Calculated properties

With HSE06, we obtain for an In-for-Ga substitution (InGa) (site 1 of 4) in Ga6P2As3Sb (space group Pmm2, no. 25) (1-in-12 replacement) a calculated width of the largest electronic gap close to EF of 1.021 eV and a calculated occupied-unoccupied gap of 1.021 eV.
With r²SCAN, we obtain for an Ag-for-Nb substitution (AgNb) in NbAu2 (space group P6/mmm, no. 191) (1-in-9 replacement) an electronic DOS in a window of about ±0.4 eV centered on the Fermi energy of 0.393 states/eV per atom.
Calculations on a Sn-for-Bi substitution (SnBi) in LaGaSbBi (space group P21, no. 4) (1-in-8 replacement) with BEEF-vdW yield a calculated occupied-unoccupied gap of 0.000 eV.
With r²SCAN, we obtain for the (110) surface plane of SrLaAuGe (space group F-43m, no. 216) (10.6-Å-thick slab) an EA of 2.72 eV.